When a (100)-oriented surface of cubic Ca3Ga4Ni4 in I-43m (top layer 3 Ca, then 2 Ni and, on the other side, top layer 2 Ni, then 2 Ga) is calculated with DFT-r2SCAN, the average surface energy is 1.42 J m-2 and the half the trace of the mean surface stress tensor (tensile positive) is 0.3 N/m. We ran DFT-r2SCAN on a (01-12)-oriented surface of rhombohedral Fe5NiO8 in R-3m (top layer half a plane of Fe, then NiFeO4 and, on the other side, top layer half a plane of Fe, then Fe2O4) and found that its average surface energy is 1.29 J m-2 and its half the trace of the mean surface stress tensor (tensile positive) is 0.8 N/m. We ran DFT-r2SCAN on a (110)-oriented surface of cubic CRu3Sc in Pm-3m (top layer ScRuC, then 2 Ru and, on the other side, top layer 2 Ru, then ScRuC) and found that its average surface energy is 2.67 J m-2 and its half the trace of the mean surface stress tensor (tensile positive) is 1.8 N/m. We ran DFT-r2SCAN on a (110)-oriented surface of tetragonal Si2WZr2 in P4/mbm (top layer half a plane of Si, then Zr and, on the other side, top layer half a plane of Si, then Zr2Si2) and found that its average surface energy is 2.57 J m-2 and its half the trace of the mean surface stress tensor (tensile positive) is 2.5 N/m. We ran DFT-r2SCAN on a (111)-oriented surface of CsCl-type CdLu in Pm-3m (top layer Cd, then Lu and, on the other side, top layer Lu, then Cd) and found that its average surface energy is 1.33 J m-2 and its half the trace of the mean surface stress tensor (tensile positive) is 0.8 N/m. We ran DFT-r2SCAN on a (110)-oriented surface of cubic CdCu4Ho in F-43m (top layer HoCu2Cd, then 2 Cu and, on the other side, top layer 2 Cu, then HoCu2Cd) and found that its average surface energy is 1.62 J m-2 and its half the trace of the mean surface stress tensor (tensile positive) is 1.0 N/m. We ran DFT-r2SCAN on a (11-20)-oriented surface of hexagonal Al9Co2Sr in P6/mmm (top layer 2 Al, then 2 Al and SrCo2Al3 and, on the other side, top layer 2 Al, then SrCo2Al3) and found that its average surface energy is 1.55 J m-2 and its half the trace of the mean surface stress tensor (tensile positive) is 0.6 N/m. When a (001)-oriented surface of orthorhombic GeNiY in Pnma (top layer Y, then Y and, on the other side, top layer NiGe, then NiGe) is calculated with DFT-r2SCAN, the average surface energy is 1.76 J m-2 and the half the trace of the mean surface stress tensor (tensile positive) is 0.4 N/m.